crystal  space group  experiment  method  remark  formation energy [eV/atom]
monoclinic aluminum tantalate (AlTaO4)  C2/m  -  r²SCAN+rVV10  doubtful: it includes the strain energy of another functional's geometry  -3.3
cubic Zr4C3N  Pm-3m  -  GGA-PBE  doubtful: it includes the strain energy of another functional's geometry  -1.2
trigonal NiAuIn  P3m1  -  GGA-PBEsol  -  -0.1
orthorhombic Ta3Nb3Ga4  Amm2  -  GGA-PBE  -  -0.3
tetragonal TiNbRu4Al2  P4/mmm  -  revTPSS  doubtful: it includes the strain energy of another functional's geometry  -0.7
orthorhombic ZrTaSi2  Pmmm  -  r²SCAN  doubtful: it includes the strain energy of another functional's geometry  -0.3
w-aluminum nitride  -  formation enthalpy = -76.5 kcal/mol, or -1.66 eV/atom (298 K)  PET-OMat-S+D3(BJ) (machine-learned potential)  -  -1.6
tetragonal FeCoB2  I-4m2  -  GGA-PBE  -  -0.4
tetragonal PZT 50/50 (Pb2ZrTiO6)  P4/mcc  -  GGA-PBEsol  -  -2.5
In2GaAlS6  R3  -  GGA-PBE  -  -0.6
monoclinic RuRh  P2/m  -  GGA-PBE  -  0.0
tetragonal BST50 (BaSrTi2O6)  P4/mmm  -  r²SCAN  doubtful: it includes the strain energy of another functional's geometry  -3.4
orthorhombic GeHf2O6  C222  -  SevenNet-0 (machine-learned potential)  -  -2.8
rhombohedral HfNbCN  R3m  -  revTPSS  doubtful: it includes the strain energy of another functional's geometry  -1.2
TaSnPtS6  P3m1  -  rev-vdW-DF2  -  -0.7
Ta2WMoS8  Pmm2  -  r²SCAN+D3(BJ)  -  -1.1
tetragonal HfZrN2  P4/mmm  -  revPBE  -  -1.8
rhombohedral Zn2AsI  R3m  -  GGA-PBEsol  -  -0.3
TaWMo2C4  P-6m2  -  GGA-PBEsol  -  -0.1
monoclinic FeCo2Pt  Cm  -  GGA-PBE  -  0.0
InSe  P63mc  InSe (phase not stated): formation enthalpy = -120 kJ/mol  GGA-PBE  -  -0.4
cubic sodium yttrium chloride (Na3YCl6)  Fm-3m  -  GGA-PBE  doubtful: it includes the strain energy of another functional's geometry  -1.9
tetragonal Mn2AuSi  P4/mmm  -  GGA-PBE  doubtful: it includes the strain energy of another functional's geometry  -0.1
orthorhombic HfNbTi2O8  Pmmm  -  r²SCAN  -  -3.3